First-principles data

Fe₅Pt₄Ni (Pmmm) by r2SCAN (remark: doubtful: it includes the strain energy of another functional's geometry) => ΔHf -0.3 eV atom⁻¹
HfZrVS₆ (P312) by r2SCAN+rVV10 (remark: doubtful: it includes the strain energy of another functional's geometry) => ΔHf -1.5 eV atom⁻¹
HgBe2Te3 (Imm2) by r2SCAN => ΔHf -0.3 eV atom⁻¹
Ti₄Rh₄Sb₃As (P4̄3m) by SOGGA => ΔHf -0.8 eV atom⁻¹
Ni₃In₂Sn₃ (R3̄m) by HSE06 => ΔHf 0.2 eV atom⁻¹
CsCoC4O4 (I-4) by PBEsol => ΔHf -0.9 eV atom⁻¹
V₇Ga₂O₆ (C2/m) by r2SCAN (remark: doubtful: a missing or small moment may come from starting with too little spin, or none) => ΔHf -1.7 eV atom⁻¹
Pb₃ZnSe₄ (P4̄3m) by vdW-DF-C09 => ΔHf -0.3 eV atom⁻¹